formula & symmetry & system & functional & nearest-neighbour Ti–P distance, charge state +4 [Å] & nearest-neighbour Ti–P distance, charge state +3 [Å] & nearest-neighbour Ti–Al distance, charge state +2 [Å] & nearest-neighbour Ti–Al distance, charge state +1 [Å] \\
\hline
InAl3P4 & P-43m & interstitial Ti, an ordered alloy & DFT (r2SCAN) & 2.32 & 2.35 & 2.62 & 2.59 \\